Simulation summary

Q: What does RPBE//r²SCAN+rVV10 give for the ligand transfer F* + Htfac → tfac* + HF (tfac = trifluoroacetylacetonate), which hands tfac to a top Si atom (originally bonded to 3 O and 1 F) on low-cristobalite SiO2(101) with 4.9 F per nm² (1.63 nm² cell) (remark: r2SCAN+rVV10 missed its lab check on barriers; the product has a lower form)?
A: The effective barrier including desorption, defined as the largest rise from any state to a later state is 1.87 eV.

Task: estimate the r²SCAN+rVV10 result for a free-standing (010) film of 6 cation layers cut from polar orthorhombic (Pca21) ZrO2 (polar axis c, with 2 HF taken up on each face per 27 Å² cell) (remark: not checked against measurements).
Answer: mean F–cation distance for F atoms bonded to 1 cation at the surface 1.94 Å, mean net atomic charge from Bader analysis for surface fluorine bound to 1 cation -0.71 e, mean surface M–(μ_4-O) bond distance 2.18 Å, mean Bader charge q_B of μ_4-O at the surface -1.35 e, average M–OH bond length for surface OH coordinated to 2 cations 2.17 Å and average Bader charge on surface OH groups coordinated to 2 metal atoms -0.67 e

Q: What does optB88-vdW//rev-vdW-DF2 give for the reaction CH3CH2I* → CH3CHI* + H* on Mo(110) precovered with 8.9 Cl per nm² (1.12 nm² cell) (remark: the same calculation in rev-vdW-DF2 missed its lab check on clean surfaces' barriers; the layer rearranges into a higher form than its reference, and a lower one may exist; the clean surface's value is doubtful; it binds differently on the clean surface)?
A: The transition-state destabilisation relative to the clean surface, both energies referenced to the gas (positive = less stable) is 2.58 eV.

Task: estimate the r²SCAN+rVV10 with HSE06 band edges result for interstitial Ta in Ge4SeS3 [P-1] (an ordered alloy, in the growth that favours it most, with chemical potentials relative to the elements of -2.44 eV for Ta) (remark: a lower state may be missing; an unsure finite-size correction; not checked against measurements).
Answer: formation energy at the VBM for charge state +5 1.99 eV

Task: estimate the HISS result for a Ga DB (N_3 back-bonds) with added H, Si3N4 on polar GaN, near-interface (0.6 Å into the GaN from interface 1, the Ga face, (0001), of GaN against Si3N4) (remark: one site in one model; the defect moves or rebonds away from this site; a lower structure may be missing; not checked against measurements).
Answer: energy gain on capture of a neutral H atom from vacuum (Fermi level at the GaN conduction-band minimum, positive if exothermic) 2.20 eV

Q: What does PW6B95-D3(BJ)//ωB97X-D3(BJ) give for the gas-phase ligand exchange SiH2(OCH3)2 + SiH4 → 2 SiH3OCH3 (remark: not checked against measurements; part of the path wasn't followed, so the barrier may be higher)?
A: The 298 K enthalpy of the transition structure on the singlet PES relative to infinitely separated reactants is 94.0 kJ/mol.

Task: estimate the HSE06 on r²SCAN geometries result for an O atom (bonded to 2 Ga and 1 Zn; 2.58 Å from the defect) at interstitial H (charge +1; as a hydroxyl; nearest metals Ga at 2.3 Å, Ga at 2.4 Å, Ga at 2.7 Å, Ga at 2.9 Å and Ga at 3.0 Å) in amorphous GaZnO_x (Ga/Zn = 5/1) (remark: such values missed their lab check; a learned potential made the glass; the sign means little, as η is near 1).
Answer: C_Q(¹⁷O) 5.51 MHz

Task: estimate the r2SCAN result for the point defect B_i in V2N [P-31m, no. 162] (another low site, B next to 6 V and 2 N, 1.96 Å from the nearest ideal V site).
Answer: shortest boron-vanadium distance 2.03 Å and shortest boron-nitrogen distance 2.40 Å

Q: What does r²SCAN on HSE06 geometries give for N_O–V_Al in theta-Al2O3 (charge +3, spin 1/2, on the Al site with 4 O at a mean 1.77 Å and the O site with 3 Al at a mean 1.83 Å, about Cs symmetry, nucleus: O with 4 Al at 1.82 to 2.03 Å, 3.23 Å from the atom with the most spin) (remark: in a test radical the isotropic part was over 25% off the all-electron value)?
A: The isotropic part of the ¹⁷O hyperfine tensor is -2.72 MHz and the axial component of the ¹⁷O hyperfine tensor, (A∥ − A_iso)/2 is -1.03 MHz.

Task: estimate the LDA on rescaled PBEsol geometries result for the step along [001] on the (110) surface of Ir [Fm-3m] (unreconstructed, one layer high, from the vicinal (650) surface with terraces 14.9 Å wide) (remark: rough, as it depends on the slab's thickness; such dipoles came out smaller than the few measured ones).
Answer: step dipole per period along the edge (positive values lower the work function) 0.049 D

Task: estimate the RPBE//rev-vdW-DF2 result for the reaction SiH3Cl* → SiH3* + Cl* on Si-terminated tetragonal MoSi2(112) precovered with 4.0 N(CH3)2 per nm² (1.24 nm² cell) (remark: not checked against measurements; an adsorbed state may be short-lived).
Answer: reaction energy with each species adsorbed separately 0.21 eV

Task: estimate the RPBE result for one adsorbed bismuth atom at a step with a triangular microfacet (B type) on the (111) surface of rhodium (remark: the same calculation in r2SCAN+rVV10 missed its lab check on barriers).
Answer: diffusion barrier for hops on the terrace above the step 0.174 eV, diffusion barrier for hopping along the lower step edge 0.492 eV, step-descent barrier by hopping, from the upper step edge 0.588 eV, Schwoebel barrier for hopping over the step edge (descent saddle less terrace saddle) 0.507 eV, step-edge exchange barrier for downward transport, referenced to the adatom at the upper edge 0.597 eV and Ehrlich–Schwoebel barrier for exchange (step-descent saddle energy minus terrace saddle energy) 0.516 eV